Simulation summary

When the point defect Bi_Si in Ni6SiSb (P4/mmm, #123) (1 in 4) is calculated with DFT-r2SCAN, the lattice constant a is 3.632 angstrom, the unit cell dimension c is 7.214 angstrom, the average bond length at the dopant site (12 nearest neighbors) is 2.620 angstrom and the relative variation of the volume per atom is 3.561 %.
We ran DFT-r2SCAN on a two-dimensional crystal of nickel disulfide and found that its lattice constant a is 5.177 angstrom, its b-axis length is 5.298 angstrom and its thickness between the outermost atoms is 1.152 angstrom.
When the point defect P_As (site 2 of 6) in InAl2As3 (P3m1, #156) (1 in 24) is calculated with DFT-r2SCAN, the lattice constant a is 4.095 angstrom, the unit cell dimension c is 20.27 angstrom, the average bond length at the dopant site (4 nearest neighbors) is 2.471 angstrom and the relative variation of the volume per atom is -0.458 %.
We ran DFT-r2SCAN on the point defect P_O in inverse spinel ferroferric oxide (3.12% P) and found that its lattice constant a is 8.471 angstrom, its average bond length at the dopant site (4 nearest neighbors) is 2.195 angstrom and its relative variation of the volume per atom is 0.728 %.